First-principles data

(2×1)-reconstructed Si(100) surface with each dimer atom capped by a single F, etch step F2(g) → F (on a further Si and a further Si) + F (on a further Si), with the surface's Si-Si parted (the first reaction of F2 near the C-Si back bond of (*Si)CF3; once the site has reacted with 2 F2; C in place of the reacting Si atom), simulation cell of 1.18 nm² | r²SCAN+rVV10 (remark: the saddle may be that of another motion) | F-F distance at the transition state (a bond that the reaction breaks) 1.41 Å